Simulation summary

compound	space group	system	theory	result
ordered Ni3Ga0.5Al0.5	P4/mmm, tetragonal	under 1.5 GPa pressure	PBE	mean density of states in a window of roughly ±0.2 eV centred on E_F 0.838 states/eV per atom; spin polarisation of the electronic states near the Fermi level -42.47 %; highest spin magnetic moment among all atomic sites 0.233 Bohr magnetons
Zr2TaNbSi4	P2/m	-2% biaxial strain in the (100) plane	optB88-vdW	mean density of states in a window of roughly ±0.2 eV centred on E_F 0.558 states/eV per atom